DFT results

According to AM05, the (110) surface of chalcopyrite ZnSnN2 (I-42d) (10.0 Å film) has a calculated lowest direct bandgap of 0.596 eV.